| Crystal | Symmetry | System | Functional | Remark | Result |
|---|---|---|---|---|---|
| amorphous Al2O3 on an amorphous InGaZnO4 substrate | - | O atom (bonded to 3 Al at 1.77 to 1.95 Å; 2.9 Å from the defect's centre; 2.7 Å into the amorphous Al2O3 from the interface) at an O vacancy with added S (charge 0; 5.3 Å into the amorphous Al2O3 from the interface) in a stack | PBEsol ΔSCF on HSE06 geometries | atoms' shifts narrowly missed their lab check; one small model of the interface | O 1s BE shift (reference: mean peak position inside the amorphous Al2O3, defect absent) -0.39 eV; O 1s core-level shift in the initial-state approximation, relative to the average for atoms inside the amorphous Al2O3 in the absence of the defect -0.25 eV; screening contribution to the O 1s binding-energy shift with respect to the average inside the a-Al2O3 without the defect -0.14 eV |
| SiO2 on Si(110) | - | added O atom (bonded to 2 Si at 1.61 to 1.62 Å with an angle of 160°; 7.9 Å into the Si from the interface) at interstitial O (charge 0; 7.9 Å into the Si from the interface) in a stack | PBEsol ΔSCF on HSE06 geometries | atoms' shifts narrowly missed their lab check; one small model of the interface; includes this model's interface dipole | O 1s BE shift (reference: mean peak position inside the amorphous SiO2, defect absent) -1.63 eV; O 1s core-level shift in the initial-state approximation, relative to the average for atoms inside the amorphous SiO2 in the absence of the defect -0.07 eV; screening contribution to the O 1s binding-energy shift with respect to the average inside the a-SiO2 without the defect -1.56 eV |
| In-Ga-Zn oxide (amorphous, 1:4:1 metal atomic ratio) | - | O atom (neighbours Ga at 1.86 Å (which has 5 O), Ga at 1.86 Å (3 O); 3.15 Å from the defect) at an O vacancy (charge 0; the missing O was bonded to 3 Ga; nearest metals Ga at 1.5 Å, Ga at 1.7 Å, Ga at 2.5 Å, Ga at 3.3 Å and Ga at 3.5 Å) | r2SCAN ΔSCF | not checked against measurements; a learned potential made the glass | ΔE_B(O 1s) with respect to the pristine-film O average -0.60 eV |
| amorphous Ga-Zn oxide (Ga:Zn = 1:1) | - | O atom (neighbours Ga at 1.89 Å (which has 4 O), Ga at 1.89 Å (4 O), Zn at 2.09 Å (5 O), Zn at 2.16 Å (4 O)), defect-free, quenched sample 5 | r2SCAN ΔSCF | not checked against measurements; a learned potential made the glass | ΔE_B(O 1s) with respect to the pristine-film O average 0.45 eV |
| HfSiO4 | I41/amd | defect pair of titanium at the hafnium position and phosphorus at the silicon position (Ti_Hf–P_Si), charge +1, atom: O with 1 P at 1.53 Å, 1 Hf at 2.18 Å and 1 Ti at 2.43 Å, 1.5 Å from the defect | r2SCAN ΔSCF | such values missed their lab check | O 1s core-level binding energy shift from the defect-free crystal 1.10 eV; initial-state component of the oxygen 1s XPS chemical shift, referenced to the defect-free host 1.06 eV; ΔE_B(O 1s) due to final-state effects (vs. the pristine host) 0.04 eV |
| amorphous GaZnO_x (Ga/Zn = 1/2) | - | O atom (of a hydroxyl; neighbours Ga at 1.89 Å (which has 4 O), Zn at 2.03 Å (4 O); H at 0.969 Å; 0.97 Å from the defect) at interstitial H (charge -1; as a hydroxyl; nearest metals Ga at 2.5 Å, Zn at 2.6 Å, Ga at 2.7 Å, Zn at 2.7 Å and Zn at 2.7 Å) | LAK ΔSCF on r2SCAN geometries | a learned potential made the glass; metals trap two of the electrons, and in HSE06 such forms are almost never as stable as charge +1; without the cell's charged background, about 0.2 eV higher per unit of positive charge | ΔE_B(O 1s) with respect to the pristine-film O average 1.58 eV |
| 4H-SiC(1-100)/SiO2 interface structure | - | O atom (bonded to 2 Si at 1.61 to 1.62 Å with an angle of 146°; 5.2 Å from the defect's centre; 6.0 Å into the amorphous SiO2 from the other interface) at an O vacancy (charge 0; 4.6 Å into the amorphous SiO2 from the interface) in a stack | HSE06 ΔSCF | atoms' shifts narrowly missed their lab check; one small model of the interface | O 1s BE shift (reference: mean peak position inside the amorphous SiO2, defect absent) 0.01 eV |
| monoclinic ZrO2 | P21/c | defect pair of titanium at the zirconium position and magnesium at the zirconium position (Ti_Zr–Mg_Zr), charge -2, atom: O with 1 Ti at 1.80 Å, 1 Mg at 2.10 Å and 1 Zr at 2.17 Å, 1.8 Å from the defect | PBEsol ΔSCF on r2SCAN geometries | such values missed their lab check | oxygen 1s core-electron binding energy minus its value at the same site in the defect-free lattice -0.39 eV; O 1s BE shift referenced to the mean over O sites in the pristine host -0.61 eV |
| Al2O3 on GaN(0001) | - | O atom (bonded to 3 Al at 1.78 to 1.85 Å; 3.5 Å from the defect's centre; 1.4 Å into the amorphous Al2O3 from the interface at the N face (000-1) of GaN) at an N dangling bond (backed by three Ga) with O in place of the N (charge 0; 1.2 Å into the GaN from the interface at the N face (000-1) of GaN) in a stack | r2SCAN ΔSCF on HSE06 geometries | atoms' shifts narrowly missed their lab check; one small model of the interface; the glass has partly ordered | O 1s core-level shift (CLS) referenced to the same atom in the defect-free cell -0.05 eV |
| monoclinic HfO2(-111) fluorinated to 18.3 F atoms/nm² | - | O atom (bonded to O and 3 Hf of the surface) of adsorbed atomic O, at a coverage of 0.76/nm² | r2SCAN ΔSCF on r2SCAN+rVV10 geometries | not checked against measurements; the surface is metastable, as it has a lower form; a bond of the surface opens; less sure, as electrons probably drifted into a level that the hole pulls down | O 1s binding energy shift relative to O bonded to 2 H in gas-phase H2O 0.47 eV; O 1s final-state shift (screening part only) vs. O bonded to 2 H in H2O(g) -4.23 eV |
| GeO2 on Ge(001) | - | O atom (bonded to 2 Ge at 1.74 to 1.80 Å with an angle of 167°; 1.8 Å from the defect's centre; 0.5 Å into the Ge from the interface) at a Ge dangling bond (backed by two Ge and one O) (charge -1; 0.3 Å into the Ge from the interface) in a stack | PBEsol ΔSCF on HSE06 geometries | atoms' shifts narrowly missed their lab check; one small model of the interface | O 1s core-level shift (CLS) referenced to the same atom in the defect-free cell -0.65 eV; O 1s ΔBE, initial-state part (with defect minus without, same atom) -0.51 eV; final-state component of the O 1s CLS vs. the same atom in the defect-free cell -0.14 eV |
| amorphous Ga-Zn oxide (Ga:Zn = 1:5) | - | O atom (neighbours Zn at 1.95 Å (which has 3 O), Zn at 1.97 Å (4 O), Zn at 2.02 Å (4 O), Zn at 2.02 Å (4 O); 2.99 Å from the defect) at an O vacancy (charge 0; the missing O was bonded to 2 Ga and 1 Zn; nearest metals Ga at 1.5 Å, Ga at 1.5 Å, Zn at 2.1 Å, Zn at 3.0 Å and Zn at 3.4 Å) | LAK ΔSCF on r2SCAN geometries | not checked against measurements; a learned potential made the glass | ΔE_B(O 1s) with respect to the pristine-film O average 0.11 eV |
| TiN(111)/orthorhombic Hf0.5Zr0.5O2/TiN(111) stack with 5.6 additional O atoms per nm² | - | O atom (bonded to 3 Ti at 2.20 to 2.27 Å and 2 Zr at 2.30 to 2.37 Å; 3.0 Å from the defect's centre; 1.4 Å outside the electrode's outer plane that the polarization points away from) at N on O's site (1.3 Å outside the electrode's outer plane that the polarization points away from) in a stack | PBEsol ΔSCF on r2SCAN geometries | atoms' shifts narrowly missed their lab check; one small model of the interface; the oxide has a head-to-head domain wall | O 1s core-level shift (CLS) referenced to the same atom in the defect-free cell -0.09 eV; O 1s ΔBE, initial-state part (with defect minus without, same atom) -0.07 eV; final-state component of the O 1s CLS vs. the same atom in the defect-free cell -0.02 eV |
| In-Ga-Zn oxide (amorphous, 2:1:3 metal atomic ratio) | - | O atom (neighbours In at 2.05 Å (which has 5 O), In at 2.09 Å (6 O), In at 2.11 Å (6 O); 2.95 Å from the defect) at interstitial H (charge -1; as H on metal; nearest metals Zn at 1.7 Å, In at 1.9 Å, Zn at 2.9 Å, Zn at 3.4 Å and Ga at 3.5 Å) | HSE06 ΔSCF on r2SCAN geometries | not checked against measurements; a learned potential made the glass; usually not the lowest form at this charge; includes a lasting rearrangement of the glass; without the cell's charged background, about 0.2 eV higher per unit of positive charge | ΔE_B(O 1s) with respect to the pristine-film O average -0.78 eV |
| In-Ga-Zn oxide (amorphous, 3:1:1 metal atomic ratio) | - | O atom (neighbours Ga at 1.85 Å (which has 4 O), Ga at 1.88 Å (5 O), Ga at 1.99 Å (5 O)), undefected host, quenched structure no. 7 | HSE06 ΔSCF on r2SCAN geometries | not checked against measurements; a learned potential made the glass | ΔE_B(O 1s) with respect to the pristine-film O average 0.27 eV |
| bare Pd(111) slab | - | O atom (bonded to H and C) of intact adsorbed acetic acid, at a coverage of 0.95/nm² | r2SCAN ΔSCF on r2SCAN+rVV10 geometries | not checked against measurements | O 1s BE shift (adsorbate-free surface WF added, ref. O bound to H and C in AcOH gas) -1.85 eV; initial-state part of the O 1s shift (relative to O bonded to H and C in gaseous AcOH, after adding the adsorbate-free surface's work function) 1.11 eV; final-state (screening) part of the O 1s shift (relative to O bonded to H and C in gaseous AcOH, after adding the adsorbate-free surface's work function) -2.96 eV |